DFT results

quartz (SiO₂) in P3₂21, silver in an interstitial position / r²SCAN, against HSE06's band edges / donor ionization energy: 1.79 eV / min(E_T − E_V, E_C − E_T) for the deepest defect level: 1.79 eV / E_A − E_V: 5.99 eV
Cu₂ZnSiTe₂S₂ in C2, carriers: holes / HSE06 / m_h* in the lightest direction (HSE06): 0.21 m_e / largest eigenvalue of the HSE06 hole effective mass tensor: 1.71 m_e / assured hole density-of-states effective mass (HSE06): 0.53 m_e / N_v*K* for holes (HSE06): 1.5 / assured N_v*K* for holes (HSE06): 1.3 / smallest HSE06 direct gap between the top two valence bands near the band edge: 0.24 eV
(110) RaPtSi₃ surface in I4mm / r2SCAN / specific surface energy: 0.8 J m-2
ordered AgInTe₁.₅Se₀.₅ in C2, hydrogen in an interstitial position / the study of a defect (r²SCAN+rVV10, against HSE06's band edges) / formation energy of the defect with the Fermi level at mid-gap, under growth conditions that favour it: 1.50 eV